AlHI2* → AlHI* + I* on the Al-terminated Ni2Al3(10-11) surface by rev-vdW-DF2 -> d_TS(Al-I), breaking bond 3.31 Å, TS imaginary mode frequency with a frozen slab (absolute value) 51 cm^-1, total net Bader charge of the adsorbed species in the TS geometry -1.47 e, zero-point energy correction to the forward activation energy 0.01 eV
AlCl3I* → AlCl3* + I* on Al/Cu-terminated θ-CuAl2(101) by rev-vdW-DF2 -> d_TS(Al-I), breaking bond 3.09 Å, TS imaginary mode frequency with a frozen slab (absolute value) 29 cm^-1, total net Bader charge of the adsorbed species in the TS geometry -1.13 e, zero-point energy correction to the forward activation energy 0.00 eV